First-principles data

Crystal  Space group  System  Functional  Remark  Result  lab value
trigonal PbClI  P3m1, no. 156  nanosheet, 3 ML  HSE  doubtful  EA 3.58 eV  -
RuIr2Co  I-4m2  neutral Ru vacancy, 32-atom cell  HSE  -  density of electronic states g(E) within roughly 0.4 eV on either side of the Fermi level 0.618 states/eV per atom; spin polarisation of the electronic states near the Fermi level -0.98 %; cell spin magnetic moment 21.77 μ_B; largest local magnetic moment (spin contribution) 2.322 μ_B  -
trigonal GeTe  P3m1, no. 156  nanosheet, 2 ML  HSE03+SOC  -  computed electronic band gap 1.02 eV  bulk GeTe (R3m): optical gap 0.8 eV (crystalline, approximate absorption edge, probably Burstein-shifted above the true gap)
cubic Rh-Co compound RhCo2  Fd-3m, no. 227  Pd substitutional on Rh (Pd(Rh)), 1 out of 8  GGA-PBEsol  doubtful: the average over energy may be far from the value at the Fermi level itself, and can even change the other way  spin polarisation of the electronic states near the Fermi level -69.13 %  -
trigonal Ga2Al6N7P  P3m1, no. 156  Zn substitutional on Ga (Zn(Ga)) (next to 1 N), with 25% zinc  GGA-PBEsol  -  density of electronic states g(E) within roughly 0.4 eV on either side of the Fermi level 0.064 states/eV per atom  -
MnFeCo5  P2/m  -  GGA-PBEsol  doubtful  D_calc 9.337 g/cm³; ⟨d_NN⟩ 2.418 Å; unit cell dimension a 4.232 Å; lattice constant b 2.440 Å; unit-cell parameter c 14.03 Å; angle between the a and c axes of the conventional cell 95.71 degrees  -
CoCu5Pd3  Imm2  -  EAM (force field)  -  volume per atom 12.9 Å^3/atom  -
MgZn5S5Se  Pm  -  r2SCAN+D4  -  computed largest eigenvalue gap in the neighborhood of the Fermi level 2.547 eV; computed energy separation between the highest filled and lowest empty states 2.547 eV  -
cubic Ti4As3 (titanium arsenide)  I-43d, no. 220  Ga substitutional on As (Ga(As)), 1 out of 12  TPSS  doubtful: it includes the strain energy of another functional's geometry  energy of substitution 0.97 eV  -
monoclinic Ba3Pd2PtMn3Ga3  Cm, no. 8  -  HSE  doubtful: it includes the strain energy of another functional's geometry  formation energy referenced to the R3m phases of BaPdMnGa and BaPtMnGa 0.411 meV atom⁻¹  -
rhombohedral Mn4As6S3  R3m, no. 160  -  r²SCAN  doubtful: the average over energy may be far from the value at the Fermi level itself, and can even change the other way  density of electronic states g(E) within roughly 0.4 eV on either side of the Fermi level 0.228 states/eV per atom  -
orthorhombic Rb2TiF5 (rubidium titanium fluoride)  Immm, no. 71  -  SCAN+rVV10  doubtful: the run may have ended in a false, metastable or unconverged electronic or spin state  density of electronic states g(E) within roughly 0.2 eV on either side of the Fermi level 0.347 states/eV per atom; spin polarisation of the electronic states near the Fermi level 100 %; largest local magnetic moment (spin contribution) 0.913 μ_B  -